Q: What does r2SCAN+U give for CsNp(AsO4)2 (P-3)?
A: The E_f is -2.1 eV per atom.

Task: estimate the r2SCAN+rVV10 result for K4Sr2SiP4 (Cc).
Answer: E_f -0.8 eV per atom

Task: estimate the r2SCAN meta-GGA result for ZrPtAl2 (Pnma).
Answer: E_f -0.9 eV per atom

Q: What does r2SCAN meta-GGA give for Na3LiCe2S6 (C2/m)?
A: The E_f is -1.8 eV per atom.

Task: estimate the r2SCAN+rVV10 result for Fr2LiPS4 (Fddd).
Answer: E_f -1.2 eV per atom

Task: estimate the r2SCAN meta-GGA result for Ho2Au2Sn (P42/mnm).
Answer: E_f -0.9 eV per atom

Task: estimate the r2SCAN meta-GGA result for LaY11 (P6/mmm).
Answer: E_f 0.1 eV per atom

Q: What does r2SCAN+rVV10 give for C5H8N10 (P21)?
A: The E_f is 0.1 eV per atom.

Q: What does r2SCAN meta-GGA give for AuAs2 (C2/c)?
A: The E_f is 0.0 eV per atom.

Q: What does r2SCAN+U give for La2MgMoO6 (P-1)?
A: The E_f is -3.2 eV per atom.

Task: estimate the r2SCAN meta-GGA result for Mg14CuGa (P-6m2).
Answer: E_f 0.0 eV per atom

Q: What does r2SCAN meta-GGA give for ZrAuIn (F-43m)?
A: The E_f is -0.6 eV per atom.

Q: What does r2SCAN meta-GGA give for LiY4AgO8 (Cmmm)?
A: The E_f is -3.0 eV per atom.

Q: What does r2SCAN meta-GGA give for Cu3Hf3S8 (R-3m)?
A: The E_f is -1.2 eV per atom.

Task: estimate the r2SCAN meta-GGA result for La2Zn3InAl4 (P-4m2).
Answer: E_f -0.5 eV per atom

Q: What does r2SCAN meta-GGA give for Ir3PdGe4 (Pm)?
A: The E_f is -0.4 eV per atom.

Q: What does r2SCAN+U give for orthorhombic langbeinite-type K2Co2(SO4)3?
A: The E_f is -1.8 eV per atom.

Task: estimate the r2SCAN meta-GGA result for TiNi9In2 (P4/mmm).
Answer: E_f -0.2 eV per atom

Q: What does r2SCAN+U give for FeOF (P41212)?
A: The E_f is -2.1 eV per atom.

Task: estimate the r2SCAN meta-GGA result for Sc2Ir5B2P (P4/mbm).
Answer: E_f -0.8 eV per atom

Task: estimate the r2SCAN meta-GGA result for La2Mg2Co (P4/mmm).
Answer: E_f 0.0 eV per atom

Task: estimate the r2SCAN+rVV10 result for BaLuAgSe2S (Cmcm).
Answer: E_f -1.8 eV per atom

Q: What does r2SCAN meta-GGA give for Ca2Ir5InSi2 (P4/mbm)?
A: The E_f is -0.7 eV per atom.

Q: What does r2SCAN meta-GGA give for L12 ThIn3?
A: The E_f is -0.5 eV per atom.